DFT results

crystal, case, functional, remark, min E_seg vs. substitutional solute in bulk CuAl2 (E_seg < 0: segregation favored) [eV]
S on the Al sublattice at the Σ5 (310)[001] symmetric tilt GB of θ-phase CuAl2, one solute atom per 0.91 nm², RPBE, not checked against measurements, -0.96